Calculated properties

Crystal & System & Theory & Remark & Quadrupole coupling C_Q of ¹⁷O [MHz] \\
\hline
amorphous InGaZnO$_{4}$ & O atom (bonded to 1 In, 2 Ga and 2 Zn; 3.16 Å from the defect) at interstitial H (charge -1; as a hydroxyl; nearest metals Ga at 2.6 Å, Zn at 2.6 Å, Zn at 2.8 Å, In at 2.9 Å and In at 3.1 Å) & LAK on r2SCAN geometries & such values missed their lab check; a learned potential made the glass; metals trap two of the electrons, and in HSE06 such forms are almost never as stable as charge +1 & 2.01 \\